According to r2SCAN+U, MoLi3F6 (P-3c1, #165) has a volume per atom of 10.5 Å3/atom.

According to r2SCAN's bands fitted to HSE06's (with spin-orbit coupling), La2O2Te (I4/mmm) (temperature: 300, bands: hse06, carriers: holes, doping: 19) has a bandgap of the input band structure (HSE06 with SOC) of 2.58 eV.

According to r²SCAN, Al2Pt5Y (I4/mmm, #139) has a ΔEf of -1.14 eV per atom.

At the the Bethe-Salpeter equation (on r2SCAN's bands, from G0W0's gap) level, RaGeO3 (C2/c, #15) (gap: G0W0) shows a computed E_opt (lowest bright exciton, QP gap from G0W0) of 5.68 eV.

At the a calculation of effective masses (r2SCAN on HSE06's structure, without spin-orbit coupling) level, ScKTe2 (R-3m, #166) shows an electron effective mass in the lightest direction of 0.60 m_e, a m*e along the heaviest axis of 1.31 m_e, a conduction-band density of states effective mass of 2.15 m_e, an interband spacing to the next-higher band at the electron band edge of 1.11 eV, a minimum interband spacing to the next-higher band over near-edge electron states of 0.99 eV and an average hole effective mass of 0.45 m_e.

At the PBEsol with the coupling to phonons level, YRhSn (P-62m) shows an electronic specific heat coefficient γ of 6.55 mJ/(mol K²).

According to r²SCAN, BiLiO2 (Pccm, #49) has a density ρ of 7.17 g/cm³, an energy relative to competing phases of 6 meV atom⁻¹ and an atomization energy per atom of 3.98 eV per atom.

At the r²SCAN level, Ag2SeO4 (P31m) shows a separation ΔE between the top valence band and the next lower band at the hole band edge of 0.00 eV, a minimum interband spacing to the next-higher band over near-edge electron states of 3.91 eV, a smallest separation ΔE_min to the next band for near-edge hole states of 0.00 eV and a r2SCAN hole effective mass averaged in the layer plane of 0.96 m_e.

At the HSE06 level, LuSbO3 (R-3) shows a computed Eg^dir of 4.84 eV.

At the GW (G₀W₀@r2SCAN) level, AgCdN3O6 (R3, #146) shows a computed bandgap energy of 4.81 eV.

At the HSE06 level, LiKO (P4/nmm, #129) shows a computed Eg^dir of 3.31 eV.

At the r2SCAN+U level, Fe2ZnGeO6 (R3, #146) shows a density ρ of 5.73 g/cm³ and an energy relative to competing phases of 29 meV atom⁻¹.